Computed values

We ran harmonic transition-state theory on RPBE//rev-vdW-DF2 on the reaction Al(CH3)* → Al* + CH3* on Al/Co-terminated CoAl(110) precovered with 7.7 Al(CH3) per nm² (supercell area of 0.91 nm²) (remark: may include the slab's own magnetism; no saddle, and the path may rise further) and found that its 200 °C forward rate constant, log10(k/s⁻¹) is -8.2, its 300 °C forward rate constant, log10(k/s⁻¹) is -4.4, its 400 °C forward rate constant, log10(k/s⁻¹) is -1.7 and its lg(k_rev/s⁻¹) at 300 °C, site-normalised, unit coverages is 13.1.
We ran HSE06 on oxygen vacancy in amorphous Sn–Zn–O (Sn:Zn = 1:1) (remark: a learned potential made the glass; not checked against measurements) and found that its SD over sites of the lowest one-hop vacancy diffusion barrier, charge state +2 is 0.28 eV.
When an ordered monolayer of the amine C8H19N (R-NH2 → RNH2*, R = octyl) on clean Al(111) (4.15 molecules per square nanometre, with 2 in the computational cell) is calculated with optB88-vdW on rev-vdW-DF2 geometries (remark: not checked against measurements; noisy by about 0.05 eV), the bare-surface work function Φ0 is 4.21 eV.
We ran G0W0@ωB97X-D3(BJ)//ωB97X-D3(BJ) on gaseous TeCl(NHMe) (name: chloro(methylamido)tellurium) (remark: not checked against measurements) and found that its negative of the energy of occupied level 8 relative to vacuum, counted from the highest, degenerate levels grouped is 15.4 eV, its negative of the energy of occupied level 9 relative to vacuum, counted from the highest, degenerate levels grouped is 16.5 eV, its negative of the energy of occupied level 10 relative to vacuum, counted from the highest, degenerate levels grouped is 19.6 eV, its negative of the energy of occupied level 11 relative to vacuum, counted from the highest, degenerate levels grouped is 22.3 eV, its negative of the energy of occupied level 12 relative to vacuum, counted from the highest, degenerate levels grouped is 24.7 eV and its negative of the energy of occupied level 13 relative to vacuum, counted from the highest, degenerate levels grouped is 27.9 eV.
We ran r2SCAN+rVV10 on the band of the Si-O stretch of OH bonded to Si (mixed with the bend of OH bonded to Si; the lower in wavenumber of 2 such; 2 modes per cell) at the reacting site after the step O-SiH2I* + H2O → O-SiH2(OH)* + HI (earlier: SiH2I2 binds at O-H and loses I as HI) on α-cristobalite SiO2(101) with 4.9 single silanols per nm² (1.6 nm² cell) (remark: such values missed their lab check in r2SCAN+rVV10; the product may have lower forms) and found that its intensity-weighted ⟨ν̃_harm⟩ is 889 1/cm.
We ran rev-vdW-DF2 on H-substituted hexagonal MoSi₂(101̄1) (one Mo site, 4.6 Å below the Si-terminated surface) (H at the side of the vacancy, vacancy formation included) (remark: this method missed its lab check on pure metals) and found that its substitutional energy of H in place of Mo (H from ½ H₂ gas, Mo to bulk Mo) is 3.44 eV.
We ran DD-r2SCAN on Ga incorporated on the Ge sublattice in argutite (germanium dioxide) (overall spin moment 1 μB when the defect charge is 0, 0 μB when it is -1) and found that its generalized coordinate change ΔQ, charge states 0/-1 is 2.38 amu^½ Å and its maximum ionic displacement between the 0 and -1 charge states is 0.18 angstrom.
When a surface O atom (bonded to 3 Hf, and to Sn of the adsorbate; 0.4 Å below the adsorbate-free surface's top heavy atom) beside intact adsorbed Sn(NMe2)4 on bare monoclinic HfO2(-111) (coverage 0.76 per nm²) is calculated with PBEsol ΔSCF on r2SCAN+rVV10 geometries (remark: its lab check passed, but had no case like this), the EB(O 1s) (adsorbate-free surface E_vac = 0, calibrated to one experimental line) is 535.35 eV and the O 1s BE shift from the substrate signal is -0.30 eV.
We ran HSE06 on oxygen vacancy near the a-Y₂O₃/a-SiO₂ interface (d = 2.7 Å from interface 1 into a-Y₂O₃, local coordination 4 × Y) (remark: one site in one model) and found that its spin-only total magnetic moment of the supercell, charge state -1 is 1 μB, its closest Y–Y distance across the vacancy at charge -1 is 3.60 angstrom and its Hirshfeld spin moment of the Y atom carrying the most spin, charge state -1 is 0.22 μB.
We ran rev-vdW-DF2 on a bilayer of GaSe-type Ga2SeTe (Te-Ga-Ga-Se from the bottom) on ZrSe2 in AbC CbbC stacking (site order bottom to top, uppercase = anion, coherently strained layers) (remark: not checked against measurements; rough, as the gap is nearly or fully closed; sensitive to the choice of valence shells) and found that its energy relative to AbC AccA stacking is 85.02 meV per unit cell and its vdW gap d_vdW (atomic plane to atomic plane) is 3.819 angstrom.
We ran PW6B95-D3(BJ)//ωB97X-D3(BJ) on the gas-phase protolysis Cu(acac)2 + HN(CH3)2 → Cu(N(CH3)2)(acac) + Hacac (Hacac: acetylacetone (enol), acac: acetylacetonate) (remark: the same calculation in ωB97M-V missed its lab check on activation energies; the saddle lies below the separated products) and found that its ΔH‡(298 K) relative to separated reactants on the doublet surface is 75.0 kJ/mol.
We ran r2SCAN on N incorporated on the O sublattice paired with an In vacancy in bixbyite indium oxide (Ia3̄, no. 206) (indium site having 6 oxygen neighbours, mean distance 2.19 Å, excess of spin-up over spin-down worth 1 μB at charge +1 and 2 μB at charge 0, charge +1 relaxed to a metastable form) (remark: one charge is never the lowest (negative U); this method missed its lab check) and found that its E(+1/0) - E_VBM is 1.10 eV and its E_CBM - E(+1/0) is 0.57 eV.
We ran PW6B95-D3(BJ)//ωB97X-D3(BJ) on the gas-phase reaction Al(CH3CH(CH3)O)(CH3)2 + Si(NH2)(OSiH3)3 → Al(CH3CH(CH3)O)(CH3)(NH2) + Si(CH3)(OSiH3)3 (second reactant: a molecular model of an amino group on oxide; surface modeled: silicon oxynitride) (remark: not checked against measurements) and found that its ΔH‡(298 K) relative to separated reactants on the singlet surface is 7.6 kJ/mol.
When interstitial carbon near the 4H-SiC(0001)/Al₂O₃ interface (0.7 Å into the amorphous Al2O3 from interface 1, the Si face, (0001), of 4H-SiC against Al2O3, bonded to 1 C + 3 Si at charge +2, bonded to 4 Si at charge -2) is calculated with HSE06 (remark: one site in one model; a metastable level; includes a wider rearrangement of the stack; the defect moves or rebonds away from this site; its depth differs with its charge; this method missed its lab check), the thermodynamic transition level ε(+1/0) relative to the 4H-SiC valence band maximum is 1.09 eV, the +1/0 ionization level below the CBM of 4H-SiC is 2.04 eV, the (+1/0) charge transition level above the a-Al₂O₃ VBM is 2.68 eV and the E_CBM(a-Al₂O₃) − ε(+1/0) is 2.76 eV.
We ran transition-state theory on PBEsol with r2SCAN+rVV10's prefactor on a single Mg adatom at a B step (with a triangular microfacet) of Mg(0001) (remark: the same calculation in r2SCAN+rVV10 missed its lab check on barriers; only a scale, as the barrier is under 3 kT) and found that its terrace diffusion hop rate per path at 25 °C is 1e+12 s⁻¹, its terrace diffusion hop rate per path at 100 °C is 1.1e+12 s⁻¹, its terrace diffusion hop rate per path at 250 °C is 1.3e+12 s⁻¹ and its terrace diffusion hop rate per path at 400 °C is 1.3e+12 s⁻¹.
We ran r2SCAN+rVV10 on rescaled r2SCAN geometries on Cl trapped at a vacancy of Ti in TiC (Fm-3m) (Cl next to 5 Ti and 6 C, host C displaced off the lattice sites) (remark: not checked against measurements; the lowest interstitial has a host atom off its site, which may take a high barrier to reach; the lone vacancy reconstructs, with host C displaced off the lattice sites) and found that its interstitial Cl–vacancy binding energy without zero-point correction (positive = attractive) is 4.38 eV and its Eb(Cl–vacancy) for interstitial Cl (positive = bound, incl. r²SCAN ZPE) is 4.37 eV.
We ran LAK on r2SCAN geometries on an H on metal at interstitial H (charge -1) in a-In–Ga–Zn–O with cation ratio In:Ga:Zn = 4:1:1 (remark: such values missed their lab check, which had only other elements; a learned potential made the glass; some sites aren't minima in HSE06; some sites include a lasting rearrangement of the glass; most sites probably have a lower form) and found that its unsigned quadrupolar coupling C_Q of the ²H nucleus, average of 28 sites is 0.058 MHz, its min abs(C_Q) for ²H over 28 sites is 0.029 MHz, its ²H quadrupole coupling e²qQ/h (C_Q), largest magnitude among 28 sites is 0.083 MHz, its site-to-site variation in the absolute ²H quadrupole coupling constant C_Q (1σ, 28 sites) is 0.015 MHz and its magnitude of the ²H quadrupole coupling constant C_Q (e²qQ/h), mean of 7 sites bonded to 2 In is 0.055 MHz.
We ran DD-r2SCAN on Ge incorporated on the Si sublattice paired with Hf incorporated on the Si sublattice in β-silicon nitride (overall spin moment 0 μB when the defect charge is 0, 1 μB when it is -1) (remark: one charge is never the lowest (negative U); the pair isn't bound at some charges) and found that its E(0/−1) - E_VBM is 5.24 eV and its E_CBM - E(0/−1) is 1.71 eV.
We ran r2SCAN ΔSCF on r2SCAN+rVV10 geometries on a C atom (in C4H12NSi; bonded to 3 H and N; one of 2 alike) of reacted SiMe2(NMe2)2 (split into C4H12NSi (on Ge and Si) and C2H6N (on Si)) on buckled-dimer Si₀.₅Ge₀.₅(100)p(2×2) surface without adsorbates (coverage 0.82 × 10¹⁴ cm⁻²) (remark: not checked against measurements; one random arrangement of the alloy; other products may be lower) and found that its C 1s CLS (ref.: C bonded to 3 H and 1 N in BDMADMS gas) is -0.07 eV.
When a T-phase (P4mm) PbZr₀.₅Ti₀.₅O₃ (001) layer between two grounded Pd (001) contacts (17 cation planes thick, ending in PbO, ordered alloy, fcc Pd strained to fit the film, single domain, at the interface that the polarization points away from) is calculated with r2SCAN+rVV10 (remark: not checked against measurements; an interface reacted), the d(outermost film cations–first electrode plane) is 2.32 angstrom, the first-layer buckling of the electrode is 0.00 angstrom, the areal charge density σ of the nearer electrode half from Bader analysis is 2.02 e/nm², the average net Bader charge of the outermost O in the film is -1.06 e and the maximum vertical offset Δz of the film's O from its outermost cations (positive toward the electrode) is 1.30 angstrom.
When an In atom (bonded to 5 O; to 6 O without the defect; 2.13 Å from the defect) at an O vacancy (charge +2; the missing O was bonded to 3 In; nearest metals In at 2.1 Å, In at 2.2 Å, In at 2.4 Å, Ga at 3.2 Å and In at 3.3 Å) in InGaZnO₄ with an amorphous structure is calculated with HSE06 on r2SCAN geometries (remark: such values missed their lab check, which had only other elements; a learned potential made the glass), the ¹¹⁵In quadrupolar coupling constant C_Q is -183 MHz.
When a Ga atom (bonded to 5 O; 3.73 Å from the defect) at interstitial H (charge -1; as H on metal; nearest metals Ga at 1.6 Å, Zn at 2.7 Å, Ga at 3.1 Å, Ga at 3.2 Å and Zn at 3.3 Å) in a-In–Ga–Zn–O with cation ratio In:Ga:Zn = 1:4:1 is calculated with r2SCAN (remark: such values missed their lab check; a learned potential made the glass; usually not the lowest form at this charge), the ⁷¹Ga NMR quadrupolar coupling parameter C_Q is 16.2 MHz and the electric field gradient asymmetry parameter is 0.25.
When substitutional In paired with Ni at an interstitial site in c-silicon (net magnetization 1 μB (q = 0), 0 μB (q = -1), metastable geometry for q = 0) is calculated with HSE06 (remark: such barriers missed their lab check, and real ones can be far lower), the classical thermal barrier for electron capture from the 1D configuration-coordinate model, starting charge state 0 is 2.19 eV, the Marcus barrier for conduction-band electron capture by the 0 charge state is 1.72 eV and the nonradiative hole capture barrier in the Marcus approximation, charge state -1 before capture is 0.09 eV.
When a surface Ni atom (bonded to 4 Si, and to Cl of the adsorbate; 0.1 Å above the adsorbate-free surface's top heavy atom) beside intact adsorbed SiCl2 on bare (010) surface of NiSi (space group Pnma, b < a and b < c) (coverage 0.89 × 10¹⁴ cm⁻²) is calculated with r2SCAN ΔSCF on r2SCAN+rVV10 geometries (remark: its lab check passed, but had no case like this; the thin slab distorts; the surface is metastable, as it has a lower form; its calibration, in a metal, may not carry over; at best metastable, as a reacted form is lower), the Ni 2p3/2 binding energy (referenced to the Fermi level, calibrated to one measured line) is 852.83 eV.
When gaseous CuC10H21N2, the monomer of Cu2(C10H21N2)2 (C10H21N2 has SMILES CCC(C)N=C(C)[N-]C(C)CC) (from the crystal with space group C2/c, 2 formula units per primitive cell, an ordered model of a disordered crystal) is calculated with rev-vdW-DF2, the lowest harmonic vibrational wavenumber is 12 1/cm.
When the reaction (CH3)2NNH2* → N(CH3)2* + NH2* on Rh(111) precovered with 3.0 PF3 per nm² (1.01 nm² cell) is calculated with optB88-vdW//rev-vdW-DF2 (remark: the same calculation in rev-vdW-DF2 missed its lab check on clean surfaces' barriers; the layer rearranges into a higher form than its reference, and a lower one may exist), the intrinsic activation energy of the surface step, from the adsorbed reactant is 0.68 eV and the TS energy shift, covered minus clean surface, gas-referenced is -0.05 eV.
We ran HISS on an O vacancy in amorphous In-Ga-Sn-Zn oxide (In:Ga:Sn:Zn = 2:1:1:2) (site average) (remark: a learned potential made the glass; not checked against measurements) and found that its minimum single-hop barrier for vacancy migration, q = +2 is 0.59 eV.
When a 6-atom Pd cluster on the bare GaAs(110) surface (lowest-energy isomer identified, without surface reaction) is calculated with HSE06+D3(BJ)//r2SCAN+rVV10 (remark: the same calculation in r2SCAN+rVV10 missed its lab check; an atom lies within the surface; a larger cell may hold a lower, longer shape; rests on an intact structure that is metastable against reacting with the surface), the energy per atom to break the cluster up completely into isolated adatoms on the surface is -0.01 eV and the per-atom atomisation energy of the adsorbed cluster into gas-phase atoms, leaving the clean slab is 3.49 eV.
When a C atom (in a molecule with no bond to the surface; bonded to 3 H and C; one of 3 alike) of intact adsorbed GaEt3 on bare CoSi2(111), ending in a Si-Co-Si trilayer (coverage 0.91 per nm²) is calculated with RPBE ΔSCF on r2SCAN+rVV10 geometries (remark: its lab check passed, but had no case like this; at best metastable, as a reacted form is lower), the C 1s binding energy (referenced to the Fermi level, calibrated to one measured line) is 283.52 eV.
We ran rev-vdW-DF2 on CC(O)CC(CF2)O adsorbed on Al/Cu-terminated η2-CuAl(001) (axes b < c < a) (remark: this method missed its lab check) and found that its formation energy referenced to gas-phase CH₄, H₂O, HF and H₂ is 8.18 eV.
When an extra N atom in amorphous W2C (in one cell, at the most stable site, with nearby atoms W 2.05, W 2.05, W 2.06, W 2.09, W 2.13 Å away) is calculated with r2SCAN (remark: a learned potential made the glass), the lowest of the three N vibrational frequencies with host atoms fixed is 498 1/cm, the intermediate of the three vibrational eigenfrequencies of the N atom in a static host is 618 1/cm and the vibration frequency of the stiffest of the three nitrogen modes in a static host is 682 1/cm.
When Gd incorporated on the C sublattice in 4H-silicon carbide (4H structure, Gd displaced from the quasi-cubic C site on relaxation, defect charge +2, 1 unpaired spin, no electron-phonon scattering, defect density 1e20 cm^-3, orientationally averaged) is calculated with r2SCAN + T-matrix and Boltzmann transport (remark: this method missed its lab check on dopants that give free carriers; the defect's scattering is probably a little low; leaves out scattering by the defect's spin or reorientation; may not be converged in the phonon mesh), the phononic thermal conductivity kph at 200 K is 115 W/mK, the phononic thermal conductivity kph at 400 K is 72.8 W/mK and the phononic thermal conductivity kph at 600 K is 57.2 W/mK.